First-principles data

Q: What does DFT (PBE) give for monoclinic Cd5Se2Te3 (Cm)?
A: The lattice parameter along the a axis is 15.13 Å, the unit-cell edge length b is 4.568 Å and the cell length c is 11.17 Å.

Task: estimate the DFT-LDA result for a Ta_Zr center in cubic BaZrO3 (Pm-3m) (1 in every 7 substituted).
Answer: lattice parameter along the a axis 4.146 Å, mean dopant-site bond length (CN = 6) 2.002 Å and relative variation of the volume per atom -1.064 %

Q: What does DFT (PBE) give for a Ge_Ga center (site 1 of 3) in trigonal InGa3Al2As6 (P3m1) (1 in every 12 substituted)?
A: The lattice parameter along the a axis is 4.136 Å, the cell length c is 20.16 Å, the mean dopant-site bond length (CN = 4) is 2.547 Å and the relative variation of the volume per atom is 0.767 %.

Q: What does PBE+D3(BJ) give for monoclinic GeSiP2 (Cm)?
A: The lattice parameter along the a axis is 14.75 Å, the unit-cell edge length b is 3.589 Å, the cell length c is 8.970 Å, the mass per unit volume is 3.471 g/cm^3, the mean distance to the closest neighbouring atom is 2.305 Å and the β angle of the conventional unit cell is 100.6 degrees.

Task: estimate the rVV10 result for trigonal W4SeTe7 (P3m1).
Answer: lattice parameter along the a axis 3.564 Å and cell length c 28.28 Å

Task: estimate the DFT (PBEsol) result for a Ge_Sb center in rhombohedral GaAlPSb (R3m) (25% Ge-doped).
Answer: lattice parameter along the a axis 4.020 Å, cell length c 20.29 Å, mean dopant-site bond length (CN = 4) 2.441 Å and relative variation of the volume per atom -3.636 %

Task: estimate the r2SCAN meta-GGA result for a Si_Al center (next to 6 Ni) in trigonal PtNi2CuAl6 (P3m1) (1 in every 18 substituted).
Answer: lattice parameter along the a axis 4.085 Å, cell length c 9.938 Å, mean dopant-site bond length (CN = 6) 2.400 Å and relative variation of the volume per atom -0.696 %

Task: estimate the DFT (PBE) result for trigonal GeSi2C2Sn (P3m1).
Answer: lattice parameter along the a axis 3.523 Å and cell length c 8.818 Å

Task: estimate the DFT (PBEsol) result for monoclinic Ti3Sn2Sb2 (C2/m).
Answer: lattice parameter along the a axis 13.55 Å, unit-cell edge length b 4.215 Å, cell length c 5.549 Å, mass per unit volume 6.774 g/cm^3, mean distance to the closest neighbouring atom 2.779 Å and β angle of the conventional unit cell 105.0 degrees

Task: estimate the DFT (PBEsol) result for orthorhombic Cd2ZnS2Se (Imm2).
Answer: lattice parameter along the a axis 4.069 Å, unit-cell edge length b 12.16 Å, cell length c 5.795 Å, mass per unit volume 5.019 g/cm^3, mean distance to the closest neighbouring atom 2.410 Å and shortest interatomic distance 2.318 Å

Q: What does r2SCAN meta-GGA give for a W_Ti center (next to 6 N) in rhombohedral Ti2CN (R-3m) (25% W-doped)?
A: The lattice parameter along the a axis is 3.022 Å, the cell length c is 30.29 Å, the mean dopant-site bond length (CN = 6) is 2.174 Å and the relative variation of the volume per atom is 1.358 %.

Task: estimate the DFT (PBE) result for hexagonal MnBi (P63/mmc).
Answer: lattice parameter along the a axis 4.314 Å, cell length c 5.749 Å, mass per unit volume 9.457 g/cm^3, mean distance to the closest neighbouring atom 2.875 Å and shortest interatomic distance 2.875 Å
In experiments on it, a = 4.29, c = 6.126 Å (NiAs type, 298 K, neutron diffraction) and the density is 9.013 g/cm³ (low-temperature phase (LTP), calculated from unit cell).